Relaxed structures from a DFT study of interstitial O near the interface of amorphous HfO2 on amorphous SiO2

They can include metastable forms and reference structures, such as a clean host or a free molecule. Learned potentials proposed many of the starting structures, and made any amorphous part.

A periodic cell (Hf80O301Si70), relaxed in HSE06:
451
Lattice="11 11 0 -11 11 0 0 0 24.3671" pbc="T T T"
O 7.041 14.717 0.036
Hf -2.951 18.45 0.031
Hf -2.958 7.373 0.143
O -3.905 14.715 0.119
Hf -7.715 10.753 0.242
Hf 3.375 10.784 0.173
Si -2.976 13.38 0.198
Si 7.993 13.404 0.168
O 1.38 14.204 0.51
O 0.776 19.696 0.467
O 1.175 3.28 0.559
O 0.865 8.778 0.597
Hf -6.677 7.593 0.887
Hf 4.346 7.611 0.902
O -3.955 12.278 0.947
O 7.029 12.301 0.922
O -1.853 16.879 0.972
O -1.699 2.838 1.066
Hf -0.41 4.649 1.149
O 6.24 8.12 1.118
O -1.633 13.762 1.065
Hf -0.206 15.525 1.092
O -4.77 8.016 1.198
O 1.702 11.335 1.209
O -9.415 11.234 1.293
O -1.957 19.797 1.305
Hf -0.231 21.306 1.281
O -1.982 8.708 1.408
Hf 7.258 10.125 1.433
Hf -0.116 10.457 1.396
O -2.283 5.846 1.502
Hf -3.735 10.09 1.484
O 4.026 11.93 1.845
O -7.559 9.283 1.855
O 3.511 9.311 1.86
O 9.037 11.182 1.939
O -7.048 11.895 1.885
O -1.972 11.124 1.972
Hf -8.812 13.094 2.071
Hf 2.29 13.104 2.103
O -2.556 17.347 2.134
O 0.663 5.894 2.285
O 0.745 16.817 2.264
O 3.472 6.726 2.498
O -6.804 14.395 2.529
O 4.156 14.4 2.538
O 3.453 17.709 2.474
Hf -5.363 12.952 2.701
Hf 5.673 12.983 2.708
O -5.183 10.796 2.921
O 5.875 10.83 2.928
O 0.168 12.318 2.894
O 0.141 20.044 2.92
O 0.195 1.523 2.957
O 0.209 9.149 2.994
O -3.61 13.967 3.034
O 7.393 14.04 2.984
Hf -1.748 1.897 3.08
Hf -1.754 12.851 3.081
O -1.193 15.17 3.147
O -1.164 4.145 3.223
Hf -3.076 4.993 3.237
Hf 1.644 7.647 3.224
O 7.515 9.097 3.222
Hf 1.6 18.601 3.216
O -3.471 9.14 3.302
Hf -1.737 19.167 3.311
O 1.597 3.519 3.415
Hf -1.659 8.311 3.407
O 1.457 14.422 3.384
Hf -7.309 10.455 3.493
Hf 3.776 10.471 3.485
Hf -3.129 15.848 3.596
Hf 3.991 5.077 3.694
O -5.002 5.518 3.652
Hf 4.029 16.12 3.692
O -5.035 16.452 3.782
O -8.469 12.013 3.93
O 2.56 12.003 3.919
Hf 0.406 5.01 4.321
O -2.639 6.695 4.346
O -2.822 11.575 4.35
O 8.189 11.589 4.33
Hf 0.372 15.965 4.313
O -0.132 18.051 4.341
O -0.075 7.126 4.397
O -8.279 8.757 4.445
O 2.77 8.798 4.45
O 2.193 6.013 4.605
O -5.664 12.693 4.634
O 5.323 12.727 4.621
O 2.175 16.967 4.593
O -2.724 17.693 4.575
Hf 6.732 10.043 4.829
Hf -4.351 10.103 4.837
Hf 1.11 1.999 4.985
Hf 1.114 12.944 4.988
O -0.999 13.322 5.141
O -1.012 2.332 5.177
O -6.342 10.167 5.201
O 4.74 10.164 5.191
O -1.783 20.082 5.238
O -1.72 9.108 5.314
O 3.856 14.894 5.322
O 3.884 3.909 5.358
O -3.336 4.451 5.451
O -4.867 8.18 5.451
O 6.142 8.165 5.519
O 4.444 6.326 5.628
O -3.331 15.395 5.594
O 4.477 17.29 5.568
Hf -4.45 6.238 5.716
O -10.723 11.174 5.673
O 0.275 11.16 5.705
O 1.269 3.894 5.82
O 1.252 14.852 5.807
Hf -4.495 17.244 5.872
O -0.811 5.314 6.015
O -0.833 16.29 6.006
Hf -6.899 8.369 6.119
Hf 4.106 8.397 6.143
Hf -1.817 11.315 6.069
Hf 9.196 11.365 6.053
Hf -1.167 7.309 6.207
Hf -1.253 18.309 6.164
Hf -6.562 13.204 6.345
Hf 4.439 13.213 6.34
Hf -1.894 3.631 6.58
Hf 2.748 5.175 6.606
O 2.413 12.643 6.619
O -8.579 12.658 6.619
Hf 2.727 16.15 6.576
O -3.719 10.657 6.682
O 7.3 10.671 6.671
Hf -1.776 14.572 6.689
O -2.936 6.807 7.071
O 0.46 8.051 7.134
O 8.369 12.852 7.139
O 0.42 19.037 7.09
O -2.612 12.82 7.158
O -2.936 17.823 7.18
Hf 0.796 21.071 7.211
O -8.253 9.694 7.344
Hf 0.812 10.089 7.261
O 2.765 9.725 7.357
O 3.133 18.011 7.43
O 3.159 7.034 7.5
O -6.128 11.554 7.53
O 4.877 11.569 7.531
O -5.1 13.873 7.608
O 5.906 13.892 7.585
O 9.789 10.327 7.74
O -1.208 10.317 7.774
O -5.944 8.741 7.881
O 5.069 8.757 7.914
O 3.415 14.69 7.934
O 0.01 3.065 8.019
O 3.414 3.699 7.957
O 1.247 5.526 8.038
O -0.012 14.081 8.013
O 1.239 16.506 8.034
O -5.155 5.779 8.056
O -5.15 16.775 8.077
Hf -4.247 11.975 8.227
Hf 6.765 11.983 8.207
Hf 1.824 2.247 8.501
O -2.189 4.263 8.49
Hf 1.835 13.256 8.508
O -2.187 15.253 8.551
O -10.124 11.464 8.67
O 0.862 11.492 8.701
Hf 1.66 7.425 8.804
Hf 1.648 18.424 8.752
Hf -6.996 10.328 8.933
Hf -3.203 6.046 8.954
Hf 4.028 10.344 8.95
Hf -3.192 17.042 9.032
Hf 5.115 15.014 9.234
Hf -0.17 4.641 9.252
O -1.203 6.505 9.268
Hf -6.104 7.367 9.326
Hf 4.883 7.376 9.349
Hf -5.894 14.997 9.253
Hf -0.162 15.659 9.296
O -1.2 17.488 9.333
O -7.683 12.263 9.506
O 3.318 12.284 9.506
O -7.827 8.468 9.649
O 0.416 8.956 9.593
O -4.924 10.443 9.581
O 6.099 10.461 9.583
O -2.581 12.122 9.647
O 8.427 12.132 9.627
O 0.416 19.951 9.559
O 3.176 8.499 9.682
Hf -0.925 10.812 9.746
Hf 10.086 10.825 9.711
O -4.076 7.606 9.8
O 6.911 7.603 9.838
O 3.817 5.775 9.949
O 3.831 16.768 9.922
O 5.964 13.214 10.043
O -5.039 13.201 10.054
O -4.126 4.632 10.178
O -4.143 15.62 10.216
O 1.387 3.547 10.292
O 1.393 14.544 10.278
O 1.078 6.276 10.503
O 1.094 17.289 10.499
O 9.061 9.288 10.641
Hf -3.027 13.909 10.581
Hf 7.979 13.917 10.562
O -1.949 9.27 10.658
O -1.158 3.704 10.898
Hf -0.598 7.681 10.902
O -1.155 14.695 10.919
Hf -0.57 18.716 10.91
Hf -3.962 9.353 10.987
Hf 7.051 9.369 10.987
O -7.02 14.625 11.018
O 3.991 14.638 11.013
O -0.176 0.923 11.127
O -0.186 11.907 11.162
O -5.889 8.325 11.282
O 5.116 8.349 11.296
O -7.124 10.567 11.263
O 3.903 10.597 11.261
Hf -6.82 12.651 11.39
Hf 4.206 12.673 11.396
Hf 2.599 5.071 11.457
Hf 2.614 16.077 11.456
Hf 0.275 2.622 11.904
O -2.037 6.624 11.875
Hf 0.285 13.617 11.9
O -2.009 17.674 11.911
Si -6.825 9.293 12.206
Si 4.173 9.318 12.208
O -3.666 10.884 12.156
O 7.337 10.89 12.171
O -8.637 12.877 12.355
O 2.377 12.883 12.353
O -3.166 13.431 12.438
O 7.864 13.434 12.423
O 0.347 7.857 12.59
O 0.364 18.958 12.594
O -5.58 12.545 12.9
O 5.446 12.575 12.906
O 1.012 4.354 13.002
O 3.491 5.927 13.006
O -3.734 8.195 12.959
O 7.262 8.221 12.981
O -8.064 8.689 13.045
O 2.902 8.723 13.001
Si -4.015 12.18 13.039
Si 7.009 12.197 13.045
O 1.055 15.366 12.954
O 3.504 16.894 13.022
Si -2.618 7.023 13.301
Si -2.592 18.085 13.333
O -5.778 9.726 13.399
O 5.204 9.748 13.418
O 0.322 1.926 13.792
Si 1.838 12.434 13.849
O 0.329 12.967 13.792
Si -9.162 12.417 13.853
O -9.069 10.842 13.996
O 1.875 10.858 13.977
O -3.31 5.819 14.115
Si 0.041 7.587 14.139
Si -4.82 8.659 14.132
Si 0.065 18.638 14.136
Si 6.174 8.694 14.15
O -1.333 15.175 14.233
O -3.266 16.882 14.162
O -1.565 7.753 14.296
O -1.537 18.829 14.318
O -1.355 4.171 14.372
Si 4.332 6.071 14.369
O -5.614 7.296 14.393
O 5.368 7.338 14.436
Si -8.693 9.354 14.397
Si 2.251 9.365 14.355
Si 0.261 15.58 14.402
Si 4.346 17.035 14.386
Si 0.247 4.562 14.466
O -3.566 11.913 14.567
O 7.467 11.933 14.572
O 5.059 15.595 14.636
O -5.906 15.652 14.58
O 0.434 17.162 14.623
O 0.431 6.142 14.703
O 0.936 8.652 14.941
O -8.19 13.111 14.916
O 2.805 13.121 14.917
O 0.99 19.642 14.982
Si -2.566 15.772 15.119
Si -2.629 4.793 15.178
O -3.936 9.374 15.276
O 7.084 9.408 15.281
O 3.344 9.352 15.532
O -7.603 9.353 15.586
O 3.474 6.298 15.742
Si -3.366 10.853 15.741
Si 7.747 10.859 15.722
O -3.752 14.83 15.719
O -3.789 3.814 15.779
O 0.735 3.879 15.846
O 0.725 14.918 15.797
O 3.539 17.328 15.778
Si -5.363 14.946 15.937
Si 5.593 14.885 16
O 9.312 10.917 16.175
O -6.006 13.489 16.226
O -1.837 10.926 16.289
O 4.932 13.43 16.306
O -2.011 5.612 16.425
Si -7.536 13.012 16.384
Si 3.376 12.993 16.42
O -1.828 16.435 16.389
O 0.262 12.486 16.83
O 0.406 1.411 16.86
Si 3.382 9.96 17.02
O -4.264 11.263 17.01
O -7.737 11.544 16.987
O 3.045 11.524 16.977
Si 0.967 2.934 17.13
Si -7.606 9.958 17.08
O 7.002 11.273 17.081
Si 0.873 13.985 17.103
Si 4.181 6.195 17.203
O -5.904 15.846 17.191
Si 4.316 17.233 17.207
O 5.053 15.781 17.254
O 2.57 2.942 17.363
O -5.433 7.248 17.372
Si 10.084 11.637 17.418
O 2.472 13.942 17.374
O 5.237 7.377 17.52
O 4.866 9.902 17.535
Si -1.015 11.699 17.46
O -6.216 9.687 17.794
Si -2.087 16.737 17.943
Si -2.003 5.746 18.024
O 2.461 9.069 17.991
O -8.66 9.168 18.009
O -3.426 17.56 18.08
O -1.762 1.788 18.212
Si -4.829 10.346 18.189
Si 6.225 10.383 18.154
O -1.878 12.845 18.243
O 3.052 6.433 18.34
O 0.128 14.514 18.448
O 3.258 17.63 18.358
O 0.253 3.427 18.501
O -0.667 6.508 18.503
O -3.899 9.064 18.516
O -0.857 17.595 18.499
O -3.221 6.586 18.573
Si -4.463 7.549 18.63
Si 6.431 7.513 18.598
O 6.996 9.027 18.585
O 10.402 10.536 18.565
O -0.603 10.638 18.612
O -2.192 4.302 18.698
O -2.315 15.376 18.77
Si 2.645 7.853 19.049
Si -1.235 3.074 19.052
Si -1.335 14.142 19.062
Si 2.614 18.955 19.059
O 5.985 11.298 19.44
O -5.013 11.256 19.487
O 1.224 18.543 19.678
O 1.268 7.647 19.801
Si -0.271 7.241 19.883
Si -0.317 18.22 19.873
O -5.167 7.25 20.049
O 5.982 7.064 20.092
Si -1.093 10.212 20.1
Si 9.916 10.201 20.078
O 3.733 8.323 20.165
O -1.103 8.603 20.174
O -7.437 8.469 20.281
O -1.085 19.599 20.251
O -2.57 10.768 20.427
O 8.435 10.77 20.376
Si 7.034 11.527 20.626
O -1.295 2.859 20.668
Si -3.974 11.511 20.678
O -1.346 13.901 20.675
O -3.797 13.098 20.801
O 7.238 13.108 20.767
O -0.494 6.203 21.111
Si 4.786 7.513 21.091
Si -6.323 7.624 21.104
O -0.479 17.125 21.058
O -0.073 21.92 21.125
O -0.093 10.876 21.188
Si -2.616 2.86 21.613
Si -2.656 13.869 21.637
O 3.995 6.247 21.708
O 3.934 17.308 21.675
O -3.151 4.336 21.974
O -4.663 10.968 22.019
O 6.323 10.975 21.95
O -3.208 15.332 22.024
O 5.441 8.491 22.227
O -5.615 8.515 22.276
O 1.066 18.504 22.546
O 1.006 1.876 22.577
Si -10.556 11.339 22.588
Si 0.454 11.326 22.63
O 1.03 12.857 22.561
O 5.242 15.261 22.597
Si -0.275 17.53 22.619
Si -0.333 6.613 22.671
O 1.044 7.521 22.668
O 2.659 15.091 22.71
O -5.787 15.2 22.745
O 2.607 4.107 22.788
Si 3.908 16.154 22.824
Si 3.892 5.131 22.897
O -9.258 10.289 22.915
O 1.753 10.277 22.938
Si -4.88 9.752 23.021
Si 6.157 9.755 22.951
O -2.463 13.06 23.045
O 8.547 13.065 23.033
Si -4.28 4.652 23.102
O -1.571 7.49 23.148
O -1.542 18.393 23.058
Si -4.298 15.632 23.195
Si 2.096 13.745 23.419
Si 1.957 2.811 23.519
O -4.192 6.178 23.524
Si 1.602 19.677 23.478
Si 1.621 8.7 23.566
O -0.066 16.282 23.64
O -4.236 17.168 23.598
O -0.241 5.364 23.703
O 7.552 9.394 23.687
O -7.818 8.622 23.84
O 3.223 8.634 23.844
O -3.512 9.359 23.798
O 10.448 11.024 23.785
O -0.511 11.05 23.864
O 3.25 12.716 23.877
O -7.944 12.8 24.149
O 5.327 10.324 24.236
O 3.947 16.917 24.243
O 3.911 5.932 24.287
O -5.753 10.307 24.281

A periodic cell (Hf80O301Si70, charge -1, net moment 1 μB), relaxed in HSE06:
451
Lattice="11 11 0 -11 11 0 0 0 24.3671" pbc="T T T"
O 7.054 14.712 0.028
Hf -2.959 7.377 0.145
O -3.961 14.657 0.107
Hf 3.395 10.78 0.162
Si -2.972 13.369 0.201
Si 8.004 13.398 0.172
Hf -2.887 18.278 0.178
Hf -7.712 10.761 0.255
O 1.429 14.171 0.489
O 0.814 19.69 0.451
O 1.172 3.292 0.57
O 0.863 8.782 0.602
O -1.879 16.487 0.578
Hf -6.679 7.588 0.882
Hf 4.357 7.607 0.908
O 7.038 12.293 0.917
O -3.936 12.252 0.958
Hf -0.178 15.532 1.042
O -1.692 2.844 1.07
O -1.618 13.711 1.062
Hf -0.409 4.656 1.155
O -4.773 8.01 1.192
O 6.238 8.094 1.165
O 1.715 11.346 1.195
O -9.419 11.235 1.311
O -1.929 19.817 1.3
Hf -0.236 21.273 1.264
O -1.983 8.705 1.412
Hf 7.276 10.085 1.407
Hf -0.102 10.474 1.401
O -2.285 5.844 1.497
Hf -3.718 10.101 1.492
O 4.032 11.933 1.832
O -7.544 9.287 1.852
O 3.501 9.3 1.873
O 9.061 11.196 1.931
O -7.04 11.903 1.889
O -1.953 11.115 2.004
Hf -8.804 13.101 2.077
Hf 2.294 13.106 2.113
O -2.669 17.508 2.199
O 0.663 5.906 2.288
O 0.708 16.846 2.258
O 3.469 6.719 2.501
O -6.79 14.397 2.531
O 4.172 14.395 2.537
O 3.448 17.7 2.465
Hf -5.338 12.97 2.705
Hf 5.688 12.967 2.702
O -5.177 10.804 2.923
O 5.874 10.821 2.927
O 0.18 12.343 2.901
O 0.145 20.027 2.912
O 0.215 1.564 2.983
O 0.219 9.161 2.996
O -3.607 14.02 2.996
O 7.401 14.039 2.98
Hf -1.739 1.892 3.075
Hf -1.757 12.891 3.079
O -1.158 4.156 3.227
Hf -3.073 4.992 3.232
Hf 1.657 7.658 3.222
O 7.537 9.116 3.222
O -1.191 15.168 3.16
Hf 1.591 18.597 3.216
O -3.467 9.147 3.31
Hf -1.756 19.126 3.292
O 1.629 3.547 3.419
Hf -1.65 8.326 3.408
O 1.479 14.444 3.381
Hf -7.304 10.461 3.489
Hf 3.788 10.469 3.483
Hf -3.117 15.968 3.465
O -5 5.522 3.644
Hf 3.989 5.075 3.696
Hf 4.028 16.114 3.683
O -5.046 16.461 3.785
O -8.454 12.026 3.938
O 2.569 12.002 3.922
Hf 0.413 5.022 4.321
O -2.639 6.702 4.34
O 8.191 11.596 4.33
Hf 0.36 15.97 4.314
O -0.074 7.137 4.399
O -8.271 8.759 4.44
O -2.832 11.605 4.354
O -0.13 18.054 4.364
O 2.775 8.799 4.462
O 2.195 6.027 4.618
O -5.639 12.699 4.641
O 5.33 12.725 4.62
O 2.178 16.964 4.589
O -2.708 17.686 4.643
Hf 6.743 10.033 4.827
Hf -4.351 10.122 4.835
Hf 1.114 2.011 4.983
Hf 1.115 12.955 4.98
O -0.998 13.333 5.146
O -1.01 2.334 5.184
O -6.342 10.178 5.202
O 4.749 10.159 5.194
O -1.711 9.119 5.316
O 3.868 14.897 5.323
O -1.799 20.086 5.26
O 3.88 3.905 5.365
O -3.336 4.455 5.446
O -4.867 8.192 5.445
O 6.146 8.153 5.512
O 4.447 6.316 5.641
O -3.344 15.403 5.554
O 4.482 17.296 5.56
Hf -4.447 6.251 5.694
O -10.717 11.179 5.668
O 0.277 11.169 5.69
O 1.268 3.901 5.824
O 1.261 14.854 5.804
Hf -4.482 17.219 5.866
O -0.812 5.319 6.015
Hf 9.199 11.359 6.047
O -0.818 16.29 6.035
Hf -6.898 8.374 6.11
Hf 4.122 8.388 6.14
Hf -1.812 11.333 6.064
Hf -1.166 7.315 6.204
Hf -1.264 18.318 6.176
Hf -6.555 13.204 6.34
Hf 4.445 13.21 6.334
Hf -1.897 3.631 6.569
Hf 2.754 5.178 6.608
O 2.419 12.64 6.613
O -8.573 12.659 6.622
Hf -1.841 14.601 6.64
Hf 2.731 16.151 6.568
O -3.711 10.659 6.684
O 7.302 10.672 6.675
O -2.939 6.809 7.065
O 0.46 8.056 7.137
O 8.372 12.851 7.14
O 0.427 19.046 7.1
Hf 0.822 10.094 7.238
O -2.612 12.824 7.161
O -2.943 17.815 7.201
Hf 0.804 21.076 7.203
O -8.246 9.698 7.34
O 2.77 9.72 7.358
O 3.138 18.015 7.427
O 3.17 7.034 7.512
O -6.122 11.556 7.531
O 4.88 11.569 7.532
O -5.096 13.875 7.608
O 5.91 13.889 7.586
O 9.799 10.332 7.743
O -1.194 10.324 7.766
O -5.939 8.742 7.878
O 5.075 8.758 7.917
O 3.418 14.69 7.931
O 0.018 3.062 8.025
O 3.415 3.702 7.966
O 1.247 5.533 8.04
O 0.003 14.065 8.02
O 1.25 16.508 8.037
O -5.159 5.777 8.063
O -5.153 16.764 8.097
Hf -4.24 11.973 8.223
Hf 6.771 11.979 8.203
Hf 1.831 2.245 8.498
O -2.183 4.264 8.483
Hf 1.837 13.253 8.496
O -2.191 15.244 8.537
O -10.112 11.458 8.673
O 0.883 11.476 8.695
Hf 1.652 18.426 8.749
Hf 1.663 7.432 8.803
Hf -3.205 6.04 8.945
Hf -6.993 10.329 8.928
Hf 4.028 10.345 8.947
Hf -3.188 17.034 9.046
Hf -0.169 4.641 9.249
Hf 5.116 15.012 9.23
O -1.207 6.503 9.273
Hf -6.102 7.367 9.32
Hf 4.885 7.375 9.348
Hf -5.889 14.996 9.253
Hf -0.161 15.644 9.271
O -1.198 17.48 9.339
O -7.676 12.264 9.508
O 3.325 12.284 9.508
O -7.823 8.472 9.646
O 0.416 8.953 9.604
O -4.921 10.439 9.58
O 6.102 10.46 9.586
O -2.578 12.107 9.646
O 8.43 12.125 9.63
O 0.418 19.95 9.574
O 3.179 8.501 9.687
Hf -0.909 10.802 9.737
Hf 10.097 10.815 9.712
O -4.074 7.6 9.801
O 6.911 7.597 9.848
O 3.832 16.77 9.922
O 3.817 5.777 9.956
O 5.967 13.213 10.047
O -5.036 13.194 10.054
O -4.119 4.625 10.175
O -4.136 15.609 10.227
O 1.391 3.551 10.296
O 1.399 14.549 10.279
O 1.079 6.28 10.505
O 1.102 17.297 10.501
O 9.064 9.282 10.643
Hf -3.018 13.899 10.573
Hf 7.981 13.909 10.564
O -1.945 9.266 10.656
O -1.157 3.701 10.897
Hf -0.597 7.676 10.904
O -1.152 14.693 10.911
Hf -0.564 18.706 10.912
Hf -3.957 9.351 10.979
Hf 7.054 9.368 10.985
O -7.017 14.624 11.022
O 3.994 14.64 11.011
O -0.172 0.923 11.126
O -0.178 11.909 11.149
O -5.886 8.325 11.284
O 5.119 8.35 11.301
O -7.122 10.568 11.267
O 3.904 10.599 11.266
Hf -6.812 12.651 11.388
Hf 4.21 12.675 11.39
Hf 2.613 16.078 11.446
Hf 2.601 5.071 11.45
Hf 0.279 2.623 11.901
O -2.029 6.619 11.889
Hf 0.289 13.619 11.89
O -2.005 17.673 11.924
Si -6.822 9.293 12.206
Si 4.175 9.32 12.21
O -3.667 10.876 12.16
O 7.337 10.883 12.182
O -8.631 12.875 12.358
O 2.38 12.884 12.352
O -3.154 13.421 12.432
O 7.867 13.426 12.427
O 0.347 7.865 12.595
O 0.366 18.96 12.6
O -5.573 12.547 12.901
O 5.447 12.575 12.908
O 1.008 4.356 13.003
O 3.489 5.928 13.003
O -3.73 8.195 12.96
O 7.262 8.222 12.989
O -8.059 8.689 13.048
O 2.904 8.725 13.005
Si -4.009 12.177 13.036
O 1.048 15.366 12.954
O 3.501 16.891 13.021
Si 7.008 12.193 13.05
Si -2.614 7.027 13.309
Si -2.59 18.09 13.342
O -5.779 9.727 13.404
O 5.201 9.749 13.425
O 0.324 1.927 13.79
Si 1.838 12.438 13.846
O 0.328 12.963 13.784
Si -9.162 12.413 13.851
O -9.078 10.838 13.996
O 1.884 10.862 13.987
O -3.308 5.825 14.127
Si 0.043 7.593 14.142
Si -4.819 8.659 14.129
Si 0.067 18.638 14.14
Si 6.171 8.694 14.154
O -1.339 15.174 14.237
O -3.264 16.892 14.179
O -1.563 7.761 14.305
O -1.534 18.837 14.326
O -1.356 4.172 14.38
Si 4.327 6.072 14.366
O -5.614 7.295 14.386
O 5.364 7.338 14.439
Si -8.69 9.353 14.399
Si 2.258 9.367 14.36
Si 0.255 15.578 14.4
Si 4.346 17.033 14.381
Si 0.246 4.565 14.465
O -3.561 11.913 14.565
O 7.458 11.93 14.583
O 5.06 15.594 14.634
O -5.909 15.654 14.581
O 0.427 17.16 14.626
O 0.427 6.145 14.704
O 0.941 8.654 14.946
O -8.188 13.098 14.921
O 2.799 13.132 14.916
O 0.999 19.635 14.989
Si -2.566 15.775 15.129
Si -2.63 4.794 15.185
O -3.936 9.374 15.276
O 7.077 9.406 15.291
O 3.35 9.35 15.539
O -7.601 9.362 15.59
O 3.459 6.297 15.733
Si -3.369 10.853 15.74
Si 7.742 10.856 15.731
O -3.757 14.838 15.728
O -3.789 3.811 15.78
O 0.74 3.884 15.844
O 0.721 14.916 15.796
O 3.545 17.329 15.776
Si -5.369 14.953 15.94
Si 5.592 14.883 15.997
O 9.311 10.913 16.174
O -6.007 13.494 16.229
O -1.844 10.926 16.297
O 4.926 13.431 16.307
O -2.014 5.611 16.435
Si -7.534 13.01 16.389
Si 3.368 12.997 16.418
O -1.818 16.425 16.399
O 0.408 1.413 16.847
O 0.254 12.488 16.833
Si 3.381 9.964 17.025
O -4.278 11.266 17.002
O -7.725 11.545 17.003
O 3.036 11.526 16.969
Si 0.967 2.935 17.125
Si -7.603 9.957 17.087
O 7.007 11.264 17.099
Si 0.865 13.988 17.104
Si 4.159 6.198 17.197
O -5.921 15.852 17.19
Si 4.33 17.237 17.201
O 5.058 15.781 17.252
O 2.569 2.942 17.363
O -5.411 7.245 17.354
Si 10.089 11.636 17.411
O 2.464 13.942 17.377
O 5.207 7.387 17.516
Si -1.02 11.7 17.466
O 4.86 9.919 17.555
O -6.215 9.677 17.803
Si -2.11 16.733 17.948
Si -2.003 5.743 18.034
O 2.455 9.072 17.991
O -8.66 9.168 18.013
O -3.469 17.534 18.041
O -1.761 1.787 18.2
Si -4.829 10.347 18.188
Si 6.228 10.375 18.173
O 3.026 6.432 18.331
O -1.883 12.844 18.25
O 0.116 14.52 18.447
O 3.282 17.638 18.355
O 0.252 3.425 18.496
O -0.664 6.502 18.509
O -3.888 9.069 18.502
O -0.907 17.61 18.523
O -3.216 6.587 18.587
Si 6.41 7.499 18.588
Si -4.456 7.555 18.622
O 6.991 9.007 18.582
O 10.426 10.542 18.558
O -0.601 10.637 18.613
O -2.194 4.297 18.703
O -2.332 15.372 18.775
Si -1.236 3.068 19.048
Si 2.638 7.855 19.048
Si -1.345 14.144 19.068
Si 2.613 18.949 19.058
O -5.01 11.259 19.484
O 5.997 11.274 19.471
O 1.218 18.504 19.637
O 1.262 7.659 19.804
Si -0.274 7.242 19.889
Si -0.323 18.221 19.887
O -5.175 7.269 20.034
O 5.968 7.041 20.079
Si -1.095 10.21 20.101
Si 9.947 10.213 20.076
O 3.735 8.316 20.155
O -1.114 8.601 20.169
O -7.454 8.466 20.291
O -1.057 19.616 20.263
O -2.571 10.772 20.421
O 8.466 10.78 20.36
O -1.292 2.841 20.66
Si -3.972 11.518 20.677
Si 7.055 11.502 20.652
O -1.351 13.91 20.681
O -3.796 13.104 20.798
O 7.238 13.087 20.795
O -0.493 6.206 21.117
Si 4.78 7.499 21.088
Si -6.324 7.629 21.103
O -0.485 17.143 21.08
O -0.038 21.939 21.113
O -0.095 10.867 21.19
Si -2.605 2.846 21.619
Si -2.661 13.876 21.646
O 3.973 6.242 21.699
O 3.949 17.303 21.666
O -3.129 4.327 21.968
O 6.388 10.918 21.979
O -4.659 10.971 22.016
O -3.216 15.334 22.04
O 5.434 8.469 22.22
O -5.605 8.52 22.267
O 1.038 12.846 22.546
O 1.083 18.574 22.479
O 1.005 1.892 22.584
Si -10.538 11.35 22.587
Si 0.459 11.32 22.631
O 5.268 15.261 22.58
Si -0.217 17.546 22.639
Si -0.332 6.617 22.679
O 1.048 7.518 22.676
O 2.701 15.061 22.684
O -5.799 15.204 22.734
O 2.596 4.114 22.789
Si 3.927 16.143 22.813
Si 3.884 5.135 22.898
O -9.227 10.319 22.918
O 1.752 10.267 22.934
Si 6.195 9.688 22.973
Si -4.879 9.758 23.022
O -2.459 13.055 23.043
O 8.571 13.06 23.04
Si -4.259 4.649 23.095
O -1.567 7.499 23.15
Si -4.313 15.631 23.21
O -1.48 18.36 23.163
Si 2.129 13.719 23.393
Si 1.953 2.823 23.53
O -4.173 6.175 23.512
Si 1.629 19.698 23.456
Si 1.625 8.699 23.575
O 0.172 16.295 23.596
O -4.276 17.168 23.614
O -0.245 5.366 23.706
O 7.56 9.299 23.728
O -7.794 8.629 23.827
O -3.512 9.364 23.801
O 10.461 11.011 23.77
O 3.288 12.67 23.797
O 3.227 8.635 23.85
O -0.508 11.049 23.865
O 5.346 10.285 24.243
O -7.951 12.814 24.169
O 3.963 16.909 24.23
O 3.894 5.933 24.288
O -5.755 10.323 24.272
